{"compound": "interstitial Si near the interface of Si4O5N2 on Si(001)", "system": "0.3 Å into the amorphous Si4O5N2 from interface 1, bonded to 1 N + 3 Si at charge +2, bonded to 1 O + 2 Si at charge -2", "method": "HSE06 hybrid DFT", "remark": "one site in one model; one charge is only metastable; includes a wider rearrangement of the stack; the defect moves or rebonds away from this site; not converged with the cell's size; this method missed its lab check", "Fermi level above the amorphous Si4O5N2 VBM at which charge states +1 and 0 have equal formation energy [eV]": 1.33, "EC − Et (+1/0, a-Si4O5N2) [eV]": 4.67}